DFT results

[DFT (PBEsol)] Ca2PdPt (Fm-3m) (remark: doubtful): average Fermi velocity = 5.363 10⁵ m/s